{"formula": "Bi3ZnBa2", "sg": "Pmm2", "xc": "r²SCAN+rVV10", "avg. Bader vol. (Ba) [Å³]": 31.1, "avg. Bader vol. (Zn) [Å³]": 25.8, "avg. Bader vol. (Bi) [Å³]": 44.2}
{"formula": "Pb3TeO4I2", "sg": "Amm2", "xc": "r²SCAN", "Pb 6s orbital occupancy per atom": 1.9, "occupied Pb 6s band centre relative to the VBM [eV]": -6.12, "Pb 6p orbital occupancy per atom": 1.1, "occupied Pb 6p band centre relative to the VBM [eV]": -3.15, "Te 5s orbital occupancy per atom": 1.4, "occupied Te 5s band centre relative to the VBM [eV]": -9.21}